optB88-vdW//r²SCAN+rVV10 predicts that the reaction [C2H6N]* + Ru(EtCp)2 → EtCp* + [C2H6N]Ru(EtCp) (Ru(EtCp)2 = bis(ethylcyclopentadienyl)ruthenium) at a full inhibitor layer of bis(dimethylamino)dimethylsilane (bound by SiMe2(NMe2)2 → SiC4H12N* + C2H6N*; 1.1 per nm²), less one molecule per cell, on clean (100)-oriented TiN surface (slab cell with a surface area of 1.78 nm²) (remark: not checked against measurements; the separated products may be too high) has a reaction energy (from the separated reactants to the separated products) of 2.23 eV.

r²SCAN+rVV10 gives the etch step (*Ge)2(*SiH)GeH + Cl(g) → (*Ge)2(*SiH)Ge• + HCl(g) (Cl• taking H) on Si0.5Ge0.5(100)-(2×1):H (one H per dimer atom) (1.22 nm² slab model) (remark: not checked against measurements; one random arrangement of the alloy; without the halogen atom's spin-orbit coupling) a reaction energy (from the separated reactants to the separated products) of -1.40 eV and a reaction energy (from the separated reactants to the adsorbed products, before desorption) of -1.62 eV.

rev-vdW-DF2 gives COOH* dissociation to CO* + OH* on β-Mo2N(001) (Mo/N termination) (remark: not checked against measurements) a reaction energy (each species adsorbed separately) of -0.67 eV.

optB88-vdW//rev-vdW-DF2 gives the dissociation of adsorbed CH2NHC into adsorbed CHNHC and H on Ir(111) (remark: not checked against measurements) a reaction energy (each species adsorbed separately) of 0.15 eV.

HSE06-D3(BJ)//r²SCAN+rVV10 predicts that the reaction [C5H7O2]* + Mo(C6H6)2 → [C5H7O2]Mo(C6H6)* + C6H6 at a full inhibitor layer of acetylacetone (enol) (bound by Hacac + OH* → C5H7O2* + H2O; 3.6 per nm²), less one molecule per cell, on a-Al2O3 with a surface OH coverage of 7.2 per nm² (slab cell with a surface area of 1.11 nm²) (remark: not checked against measurements; a structure isn't fully relaxed; one patch of a glass that a learned potential made; the slab has a lower form) has a reaction energy (from the separated reactants to the adsorbed products) of 0.58 eV and a reaction energy (from the separated reactants to the separated products) of 0.89 eV.

optB88-vdW//rev-vdW-DF2 predicts that the reaction Rh(CH3C(O)CHC(CH2)O)(acac)2* → Rh(acac)2* + CH3C(O)CHC(CH2)O* on Rh(111) (acac: acetylacetonate) (remark: this method puts whole depositions too far uphill) has a reaction energy (each species adsorbed separately) of -0.33 eV.

r²SCAN+rVV10 predicts that the etch step *Re + *F → ReF(g) (the Re is an adatom, and takes F from the terrace) on Re(0001) at a terrace loading of 1.0 F/nm² (A = 1.05 nm² per surface cell) (remark: not checked against measurements) has a reaction energy (to the adsorbed products, before desorption) of -0.98 eV.

RPBE//rev-vdW-DF2 gives the reaction CH2CHCCH* → CH2CHCC* + H* on Mo(110) (remark: not checked against measurements) a reaction energy (each species adsorbed separately) of 0.04 eV.

ωB97M-V//r²SCAN+rVV10 predicts that the reaction H* + H* → H2(g) (recombinative desorption) at two bonded surface atoms (Ga-H and N-H) on otherwise bare GaN(10-10) with its in-plane lattice constants changed by −3.0% (lateral cell area of 1.24 nm²) (remark: not checked against measurements) has a reaction energy (to the separated products) of 2.12 eV, a reaction energy (to the adsorbed products, before desorption) of 1.92 eV and a desorption energy of the gaseous product of 0.20 eV.

r²SCAN+rVV10 predicts that the reaction Si-C + HBr → Si-Br + H-C of one molecule with one Si-C bond in amorphous hydrogenated silicon carbonitride (a-SiCN:H) containing 39 at.% hydrogen (Si36N22C28H54 model) (at one 1.89 Å bond picked for a low transition state, with the attacked Si bonded to 1 H, 2 N and 1 C, and the leaving C to 1 H and 3 Si at angles of 99°, 112° and 124° to the bond) (remark: this method missed its lab check on reaction energies; the glass is a bond-switching model) has a reaction energy (from the free gas and the empty glass, negative if favourable) of -0.78 eV.

RPBE//rev-vdW-DF2 gives the dissociation of adsorbed CHCHCHCHCHO into adsorbed CHCHCCHCHO and H on Cu(111) (remark: not checked against measurements) a reaction energy (each species adsorbed separately) of 0.47 eV.

HSE06-D3(BJ)//r²SCAN+rVV10 predicts that the etch step (*Si)2Si(OH)2 + H2O2(g) → (*Si)Si(OH)3 + *Si(OH) (H2O2 breaking the Si-Si back bond; once the site has reacted with 1 H2O) on (2×1)-reconstructed Si(100) carrying one H on every dimer atom (A = 1.18 nm² per surface cell) (remark: not checked against measurements) has a reaction energy (from the separated reactants to the product) of -4.73 eV.